crystal & symmetry & system & theory & remark & result \\
\hline
LuAuSi & P-6m2 & (11-20) surface, 4.3 Å film & DFT (r2SCAN) & - & surface energy per unit area 1.52 J/m² \\
Pd$_6$InBi$_2$ & - & (10-10)-oriented film, roughly 13 angstroms thick, using the ordered phase's crystallographic axes, outermost palladium atoms replaced by silver & SCAN+rVV10 & - & computed band gap 0.00 eV \\
Sn2Cd2S2TeSe & Pmm2 & - & DFT-LDA & doubtful: it includes the strain energy of another functional's geometry & enthalpy of mixing ΔH$_{mix}$ from the Pmmn end members SnCdSSe and SnCdSTe 10.87 meV atom⁻¹ \\
Hf$_2$Te$_3$ & #148 & - & MS-PBEl & doubtful: it includes the strain energy of another functional's geometry & formation energy from the elements -0.77 eV per atom \\
Pt$_3$Al & #140 & - & rVV10 & - & N(E) within ~0.4 eV of E$_F$ 0.510 states/eV per atom \\
CoNiAs & P-62m & (10-10) surface, 20.8 Å film & DFT (r2SCAN) & - & surface energy per unit area 1.55 J/m² \\
AgAlSe$_2$ & #84 & (101) slab, slab thickness = 12.9 Å & HSEsol & - & E$_{vac}$ − E$_{VBM}$ 6.56 eV \\
Y$_5$Te & #123 & bromine substituting for tellurium, 1/4 substitution & OFR2 & - & substitutional energy 0.66 eV \\
Ta4Nb3WIr2 & Amm2 & - & hybrid DFT (HSE06) & - & volume per atom 16.9 Å³/atom \\
MoW3Os2Te8 & P1 & - & PET-OMAD-S (machine-learned potential) & - & incompressibility 46 GPa \\
Zn2Cr3O8 & C2/m & - & HISS & - & largest on-site spin moment 1.847 Bohr magnetons \\
CaHfV$_2$O$_8$ & #119 & - & mBEEF & - & computed minimum direct band gap 3.029 eV \\
La3CoAl3Sn2 & P-62m & (10-10) surface, 19.2 Å film & DFT-LDA & doubtful: it includes the strain energy of another functional's geometry & surface energy per unit area 1.00 J/m² \\
TaW$_3$Se$_6$Te$_2$ & #187 & iron substituting for tungsten (next to 3 Se and 3 Te), 1/9 substitution & DFT (r2SCAN) & doubtful: the cells may be in different spin or electronic states, so their differences needn't come from the stated change & N(E) within ~0.4 eV of E$_F$ 0.249 states/eV per atom; spin polarization around the Fermi energy 33.23 %; net spin magnetic moment per cell 4.057 Bohr magnetons \\
WMoS$_3$Te & #6 & neutral antisite tellurium on the molybdenum sublattice (next to 5 S and 1 Te), 24-atom host supercell & r2SCAN+D3(BJ) & - & average displacement of first-nearest-neighbor atoms away from the defect site 0.178 Å; largest displacement of a host atom 0.227 Å \\
güggenite (MgCu$_2$O$_3$) & - & phosphorus substituting for magnesium, 12.5% P substitution & DFT (PBEsol) & - & N(E) within ~0.4 eV of E$_F$ 0.434 states/eV per atom \\